Computed values

With DFT-PBEsol, we obtain for the band of the antisymmetric Hf-N stretch of N bonded to two C and Hf (mixed with the rock of CH3 bonded to N; symmetric N-C stretch of CH3 bonded to N; one mode per cell) at the reacting site after the step Ge-O-H* + Hf(NMe2)4 → Ge-O-Hf(NMe2)3* + HNMe2 (earlier: GeCl4 binds at O-H and loses Cl as HCl, then H2O replaces the grafted group's Cl with OH, releasing HCl (three times)) on alpha-cristobalite SiO₂ (101) surface carrying 4.9 × 10¹⁴ single silanols/cm² (1.6 nm² supercell) (remark: not checked against measurements; the product may have lower forms; rough, from few k-points) an infrared intensity per cell, sum of the two in-plane polarizations of 47 km/mol. With rev-vdW-DF2, we obtain for the band of the antisymmetric C-H stretch of CH3 bonded to N (the lower in wavenumber of 2 such; 3 modes per cell) at the reacting site after the step N-H* + Hf(NEtMe)4 → N-Hf(NEtMe)3* + HNEtMe on fully passivated Si(100)-2×1 with one NH₂ on each dimer atom along one side of the row and one H on each along the other (1.2 nm² supercell) (remark: not checked against measurements; the product may have lower forms) an out-of-plane IR intensity per cell of 39 km/mol. Calculations on the band of the twist of NH2 bonded to Hf and Si (mixed with the rock of NH2 bonded to Hf and Si; Si-N stretch of NH2 bonded to Si; the 2nd highest in wavenumber of 3 such; one mode per cell) at the reacting site after the step N-H* + HfBr4 → N-HfBr3* + HBr on β-Si₃N₄(0001) surface terminated with 6.0 NH₂ and 6.0 NH per nm² (1.5 nm² supercell) with DFT-PBEsol (remark: not checked against measurements; the product may have lower forms; rough, from few k-points) yield an infrared intensity per cell, sum of the two in-plane polarizations of 130 km/mol.